First-principles data

Calculations on LaAc4Mg2AlSi2N10 (P21/m, #11) with HSE06 yield a calculated band gap Eg of 1.84 eV.